Simulation summary

We ran DFT-PBEsol on the (10-10) surface of VMoN2 (space group P-3m1) (9.6 Å film) and found that its vacuum work function is 4.43 eV.
When a (100)-oriented surface of orthorhombic AsGaNi2 (space group Pmn21) (6.9 Å thick layer) is calculated with DFT-PBE, the vacuum work function is 4.65 eV.
We ran DFT-PBEsol on a (010)-oriented surface of orthorhombic ordered Hf0.5Ti0.5Si (space group Pmc21) (10.2 Å thick layer) and found that its vacuum work function is 3.99 eV.
We ran DFT-PBE on a (0001)-oriented surface of hexagonal Au2Ga2In (space group P63/mmc) (6.6 Å thick layer) and found that its vacuum work function is 4.08 eV.
We ran DFT-PBE on a (100)-oriented surface of orthorhombic Co2Fe3Pd (space group Cmmm) (4.0 Å thick layer) and found that its vacuum work function is 4.64 eV.
We ran optB88-vdW on an atomically thin sheet of orthorhombic BrPPbZr (space group Pmn21) (2 monolayers) and found that its vacuum work function is 4.48 eV.
When an atomically thin sheet of orthorhombic MoS4Zr (space group Pmmn) (2 monolayers) is calculated with DFT (LDA), the vacuum work function is 6.31 eV.
When a (11-20)-oriented slab of calcium magnesium silicide (~9 Å thick, indexed on the ordered crystal's axes, outermost Mg replaced by Sc) is calculated with DFT-PBEsol, the vacuum work function is 3.48 eV.
When a (11-20)-oriented slab of nickel monoarsenide (around 7 angstroms thick, outermost nickel swapped out for cobalt) is calculated with DFT (r2SCAN), the vacuum work function is 5.15 eV.
We ran DFT-PBE on a (010)-oriented surface of orthorhombic Ag2O2Pd (space group Immm) (11.4 Å thick layer) and found that its vacuum work function is 4.99 eV.
We ran PBE+D3(BJ) on an atomically thin sheet of trigonal triniobium octachloride (space group P-3m1) (3 monolayers) and found that its vacuum work function is 4.58 eV.
We ran DFT-PBEsol on a (010)-oriented surface of orthorhombic CoFeNi (space group Imm2) (8.8 Å thick layer) and found that its vacuum work function is 4.76 eV.
When a (110)-oriented surface of cubic CoFe (space group Pm-3m) (7.9 Å thick layer) is calculated with DFT-PBEsol, the vacuum work function is 4.98 eV.
We ran DFT-PBEsol on neutral Te on the Cu site (Te_Cu) in a sheet of copper(II) telluride (cell size N_atoms = 32) and found that its vacuum work function is 4.59 eV.
When a (110)-oriented surface of tetragonal tungsten digermanide (space group I4/mmm) (7.0 Å thick layer) is calculated with DFT (LDA), the vacuum work function is 4.67 eV.
When an atomically thin sheet of monoclinic MoReS3Se (space group Pm) (3 monolayers) is calculated with DFT (LDA) (remark: doubtful), the vacuum work function is 4.39 eV.